Calculated properties

## OH-terminated amorphous SiO2 (4.1 OH nm⁻²), reaction O-H* + MoF6 → O-MoF5* + HF at a full inhibitor layer of trimethoxy(propyl)silane (bound by Si(nPr)(OMe)3 + H* → SiC5H13O2* + CH4O; 2.8 per nm²), less one molecule per cell,, in-plane cell area 1.45 nm², pressure of the gas 10 Pa
transition-state theory on optB88-vdW//r2SCAN+rVV10 results
remark: not checked against measurements; one patch of a glass that a learned potential made; the slab has a lower form; with estimated vibrations
log10 of the net turnover frequency in s⁻¹ at 250 °C, neglecting competing reactions: -4.7
log10 of the net turnover frequency in s⁻¹ at 400 °C, neglecting competing reactions: -3.7
log10 of the net turnover frequency in s⁻¹ at 550 °C, neglecting competing reactions: -3.1